{"compound": "(0001) surface of ruthenium with every fcc hollow occupied by one hydrogen atom", "system": "surface Ru atom (bonded to 2 H and 9 Ru, and to Zr of the adsorbate; level with the adsorbate-free surface's top heavy atom; one of 2 alike) beside intact adsorbed Zr(NMe2)4, adsorption density 0.99 nm⁻²", "method": "r2SCAN on r2SCAN+rVV10 geometries", "remark": "partly dissociated, with a bond stretched by over 18%; a bond of the surface opens", "Bader charge of Ru (ground state) [e]": -0.07, "Bader charge of Ru (with the core hole, counting its charge) [e]": -0.35}